Simulation summary

Compound	Case	Theory	Remark	r$_{min}$(O–Al) measured from the solute [Å]	r$_{min}$(O–Ta) measured from the solute [Å]	Bader charge of the O solute [e]	Voronoi cell volume of the O solute [Å3]
interstitial O at the coincidence interface of IrAl(110) with Ta-terminated WC-type TaN(0001)	most stable site, one solute atom per 1.14 nm², matched at 9:16 surface cells, rotated by 5.9°, TaN strained by -0.4% and -4.2%	r²SCAN	an idealized interface, with no sites tried inside the TaN	1.73	1.98	-1.47	10.2